formula	space group	method	resistivity × MFP, worst axis [×10⁻¹⁶ Ω m²]
Cu6MnGe2	C2/m	r²SCAN	18.9